a free-standing (100) film of 6 cation layers cut from rutile (P42/mnm) TiO2, at -2% biaxial strain, bare by r²SCAN+rVV10 (remark: not checked against measurements) => eff. coordination no., cation layer 1 from the surface, avg. of both faces 4.6, eff. coordination no., cation layer 2 from the surface, avg. of both faces 5.8, eff. coordination no., cation layer 3 from the surface, avg. of both faces 5.9
free-standing (011) slab of polar orthorhombic (Pca21) HfO₂ with 8 cation layers, polar direction [001], 1×2 periodicity, adsorbed F⁻ (positive face) and F substituting for lattice O (negative face), each at 3 per 74 Å² cell by r²SCAN+rVV10 (remark: not checked against measurements; it may have no barrier to the lower form; only metastable) => effective coordination number CN_eff for cation plane 1, starting from the surface with positive polarization charge 5.6, effective coordination number CN_eff for cation plane 2, starting from the surface with positive polarization charge 6.8, effective coordination number CN_eff for cation plane 3, starting from the surface with positive polarization charge 6.8, effective coordination number CN_eff for cation plane 4, starting from the surface with positive polarization charge 6.9, effective coordination number CN_eff for cation plane 5, starting from the surface with positive polarization charge 6.8, effective coordination number CN_eff for cation plane 6, starting from the surface with positive polarization charge 6.6
free-standing (100) slab of polar orthorhombic (Pca21) Hf₀.₅Zr₀.₅O₂ with 6 cation layers, polarization along c, alternating Hf and Zr planes, 1 O per 26 Å² cell on each surface replaced by 2 F each by r²SCAN+rVV10 (remark: not checked against measurements) => effective coordination number CN_eff for cation plane 1, starting from the surface with positive polarization charge 6.1, effective coordination number CN_eff for cation plane 2, starting from the surface with positive polarization charge 6.6, effective coordination number CN_eff for cation plane 3, starting from the surface with positive polarization charge 6.7, effective coordination number CN_eff for cation plane 4, starting from the surface with positive polarization charge 6.7, effective coordination number CN_eff for cation plane 5, starting from the surface with positive polarization charge 6.6, effective coordination number CN_eff for cation plane 6, starting from the surface with positive polarization charge 6.0
free-standing ZrO₂ slab (parent phase: monoclinic P21/c, orientation: (011), cation layers: 8), 1 HF adsorbed on each surface per 38 Å² cell by r²SCAN+rVV10 (remark: not checked against measurements) => eff. coordination no., cation layer 1 from the surface, avg. of both faces 5.8, eff. coordination no., cation layer 2 from the surface, avg. of both faces 6.7, eff. coordination no., cation layer 3 from the surface, avg. of both faces 6.8, eff. coordination no., cation layer 4 from the surface, avg. of both faces 6.7
free-standing (100) film of 5 cation layers cut from body-centred tetragonal (P42/mnm) GaN, clean slab, indexed to a 5.5 × 5.5 × 3.2 Å bulk cell by r²SCAN+rVV10 (remark: not checked against measurements) => eff. coordination no., cation layer 1 from the surface, avg. of both faces 3.4, eff. coordination no., cation layer 2 from the surface, avg. of both faces 3.9, eff. coordination no., cation layer 3 from the surface, avg. of both faces 4.0
isolated slab of 10 cation layers cut parallel to the (2̄01) plane of β-Ga₂O₃ (space group C2/m), clean slab, indexed to a 12.2 × 3.0 × 5.8 Å bulk cell by r²SCAN+rVV10 (remark: not checked against measurements) => eff. coordination no., cation layer 1 from the surface, avg. of both faces 4.6, eff. coordination no., cation layer 2 from the surface, avg. of both faces 4.7, eff. coordination no., cation layer 3 from the surface, avg. of both faces 4.9, eff. coordination no., cation layer 4 from the surface, avg. of both faces 4.9, eff. coordination no., cation layer 5 from the surface, avg. of both faces 4.9